Calculated properties

| Compound | Space group | Case | Functional | Result |
|---|---|---|---|---|
| Cu2ZrIn0.5Al0.5 | Fm-3m | random-alloy phase | r2SCAN meta-GGA | mean nearest-neighbor Cu–In bond distance 2.78 Å; mean nearest-neighbor Cu–Al bond distance 2.68 Å |
| Pb0.375Ge0.625Se | Pnma | random-alloy phase | r2SCAN+rVV10 | mean nearest-neighbor Ge–Se bond distance 2.57 Å; mean nearest-neighbor Pb–Se bond distance 2.87 Å |
| Ti0.5Ta0.5Fe2 | P63/mmc | random alloy | r2SCAN meta-GGA | average Ti–Ti nearest-neighbor distance 2.95 Å; mean nearest-neighbor Ti–Ta bond distance 2.97 Å; mean nearest-neighbor Ti–Fe bond distance 2.84 Å; average Ta–Ta nearest-neighbor distance 2.97 Å; mean nearest-neighbor Ta–Fe bond distance 2.84 Å |
| Sr0.75Y0.25B6 | Pm-3m | random-alloy phase | r2SCAN meta-GGA | mean nearest-neighbor Y–B bond distance 3.05 Å; mean nearest-neighbor Sr–B bond distance 3.06 Å |